DFT results

SnGeSb2Te5 (space group Cm), +2% uniaxial strain along [001]; PET-OMat-S (machine-learned potential); volume: 34.2 Å³ per atom
cubic indium phosphide (space group F4̄3m), (001)-plane biaxial strain: +0.5%; PBE; density: 4.550 g/cm³; mean distance to the nearest neighbour: 2.585 Å; shortest distance from P to its first shell of neighbours: 2.585 Å; longest distance from P to its first shell of neighbours: 2.585 Å; strain normal to the (001) plane: -0.528 % [experimental value: unstrained InP (F-43m): density = 4.784 g/cm³]
AlB₆N₇ (space group Fmm2), under 1 GPa; PBEsol+D3; calculated smallest direct gap: 3.478 eV
cubic Laves phase YPt₂; PET-MAD-S 1.6 (machine-learned potential); bulk modulus: 152 GPa
MnFe₂CoNi₈ (space group P4/mmm), -1.5% [001] uniaxial strain; PBE; lattice constant a: 3.563 Å; lattice constant c: 10.53 Å; density: 8.632 g/cm³; mean distance to the nearest neighbour: 2.488 Å; shortest distance from Fe to its first shell of neighbours: 2.480 Å; longest distance from Fe to its first shell of neighbours: 2.519 Å
cubic barium titanate, (111)-plane biaxial strain: -1%; PBE; calculated smallest direct gap: 1.831 eV [experimental value: unstrained BaTiO3 (Pm-3m): band gap = 3.41 eV (thermal gap from high-temperature equilibrium conductivity (above 600 C), conductivity minimum vs PO2)]
palladium monosilicide (space group I4/mcm); PBE; density of states at the Fermi level: 0.244 states/eV per atom
ZrZnSi (space group P6̄2m); MACE-MPA-0 (machine-learned potential); lowest optical phonon at the zone centre (negative if imaginary): 101.5 cm⁻¹
ordered Al₀.₆₂₅Ga₀.₃₇₅Te₀.₅Se₀.₅, free-standing 2D crystal, biaxial in-plane strain ε = -1.6%; PBEsol; energy relative to the unstrained cell: 4.867 meV/atom; mean in-plane stress, positive in tension: -1.412 N/m
half-Heusler TiCoSb (space group F-43m), -1.2% uniaxial strain along [110]; LAK; energy relative to the unstrained cell: 1.630 meV/atom; uniaxial stress, positive in tension: -2.500 GPa
YSc₂N₃ (space group C2/m), -1.5% [010] uniaxial strain; LDA; lattice constant a: 16.85 Å; lattice constant b: 3.184 Å; lattice constant c: 5.618 Å; density: 5.163 g/cm³; mean distance to the nearest neighbour: 2.244 Å; shortest distance from Sc to its first shell of neighbours: 2.221 Å
EuPtGa (space group Pnma); PBE+U; formation energy: -0.85 eV per atom
cesium lead iodide (space group Pm3̄m); PBE; calculated band gap: 1.20 eV
chalcopyrite zinc germanium phosphide, -3% (001) biaxial strain, out-of-plane dimension fixed; PBE; hole mass (harmonic mean over directions): 0.201 m_e; energy relative to the unstrained cell: 21.90 meV/atom; mean in-plane stress, positive in tension: -5.949 GPa [experimental value: unstrained ZnGeP2 (I-42d): hole mass = 0.5 m_e (260 to 430 K, transport)]
niobium phosphide (space group P6₃/mmc), B4-type starting model; PBEsol; density: 5.453 g/cm³; mean distance to the nearest neighbour: 2.430 Å; lattice constant a: 4.208 Å; lattice constant c: 4.919 Å; shortest distance from Nb to another atom: 2.430 Å [experimental value: NbP (α): density = 6.4 g/cm³ (X-ray)]
Mg2Fe2AuGa7 (space group C2/c); PBE; formation energy: -0.17 eV per atom
lanthanum tantalate (space group Cmmm); SevenNet-l3i5 (machine-learned potential); bulk modulus: 151 GPa
ordered Cs₀.₅Rb₀.₅SnI₃ (space group P4/mmm), under 2 GPa; PET-MAD-S 1.6 (machine-learned potential); volume: 43.3 Å³ per atom
ideal beta-cristobalite germanium dioxide, under 1.5 GPa; revPBE; mean electron effective mass: 0.31 electron masses
Mo₂NbCN₂ (space group P3m1); PET-OMAD-S (machine-learned potential); bulk modulus: 317 GPa
WC-type niobium nitride; r²SCAN+rVV10; density of states within about 0.2 eV of the Fermi level: 0.094 states/eV per atom
CuC₆ (space group P6/mmm); r²SCAN; volume: 9.1 Å³ per atom
titanium dioxide (space group Fd3̄m), (001)-plane biaxial strain: +2.4%; GFN1-xTB (tight binding); energy relative to the unstrained cell: 4.245 meV/atom; mean in-plane stress, positive in tension: 1.351 GPa
ordered NaTa₀.₅Nb₀.₅O₃ (space group R3), +0.5% [0001] uniaxial strain; PBE; volume: 12.3 Å³ per atom
VMnAl₂B₂ (space group Amm2), (001)-plane biaxial strain: +2%; PBE; net magnetic moment: 0.16 μB per atom
TiVSi₄ (space group P2/c), -2% [100] uniaxial strain; CHGNet 0.3.0 (machine-learned potential); volume: 13.4 Å³ per atom
ordered In₄Ge₀.₅Si₀.₅O₈ (space group P1̄), under 4 GPa; HSE06@PBE; calculated band gap: 2.81 eV
ordered Al₁.₅Ga₀.₅O₃ (space group R3̄), (0001)-plane biaxial strain: -1%; PBEsol; volume: 8.7 Å³ per atom
B2 W₀.₅Mo₀.₅, CsCl-type input structure; PET-OMat-S (machine-learned potential); formation energy: -0.01 eV per atom
MnZnO₂ (space group P3m1), (0001)-plane biaxial strain: +3%; rSCAN; net magnetic moment: 1.25 μB per atom
ordered Hg₀.₅Zn₀.₅S₀.₈₇₅Se₀.₁₂₅ (space group P3m1), -1.5% [0001] uniaxial strain; PBE; energy relative to the unstrained cell: 1.445 meV/atom; uniaxial stress, positive in tension: -1.286 GPa
Y2ScGaAlN5 (space group Cm), -1.5% uniaxial strain along [100]; PBEsol; energy relative to the unstrained cell: 2.273 meV/atom; uniaxial stress, positive in tension: -3.949 GPa